Simulation summary

| Crystal | Symmetry | Theory | a-axis length [Å] | b-axis lattice constant [Å] | Cell parameter along the c axis [Å] | β [deg] |
|---|---|---|---|---|---|---|
| Pb3Bi(PO4)3 | Cc | r2SCAN+D4 | 10.425 | 14.713 | 9.007 | 125.24 |